Simulation summary

Ru on the Al site at the Σ3 (112)[1$\bar{1}$0] symmetric tilt GB in L1_2 Al$_{3}$Sc, 1.22 at/nm² of solute | r2SCAN meta-GGA | minimum Ru-Al distance 2.56 Å | minimum Ru-Sc distance 2.74 Å | Bader charge of the Ru solute -3.16 e | grain boundary expansion relative to the clean boundary, measured along the boundary normal 0.00 Å